Calculated properties

Calculations on YBiF6 in Amm2 with r2SCAN meta-GGA yield a V/N of 12.7 Å³/atom.